DFT results

| Compound | Case | Functional | Remark | Net Ru growth per cycle (400 °C) [atoms/nm²] |
|---|---|---|---|---|
| thermal ALD of Ru on Ru(0001) from RuOF4, then CO | doses: 10 Pa for 2 s then 100 Pa for 10 s, with 5 s purges | a mean-field microkinetic model on rev-vdW-DF2 (worse than guessing on published processes) | this model missed its lab check; by-products leave only because the model's crowding weakens their binding; self-limited growth | 0.75 |